| Compound | Symmetry | Theory | Remark | Formation energy per atom [eV atom⁻¹] |
|---|---|---|---|---|
| LiAuCo2O4 | C2/m | DFT (PBEsol) | - | -1.1 |
| Cu₃Au₂CoGd₃ | #148 | PBE+U | - | -0.3 |
| Zn5S4Se | R3m | PBE+D3 | doubtful: it includes the strain energy of another functional's geometry | -0.8 |
| TaSi₄C₄Sn | #160 | rev-vdW-DF2 | - | 0.0 |